Computed values

1. clean monoclinic HfO2(-111) slab, C atom (bonded to 3 H and Si; one of 3 alike) of intact adsorbed SiMe3(OMe), at a coverage of 0.76/nm²: r²SCAN ΔSCF on r²SCAN+rVV10 geometries (remark: its lab check passed, but had no case like this) BE(C 1s) relative to E_vac of the surface prior to adsorption (single-line experimental calibration) 290.17 eV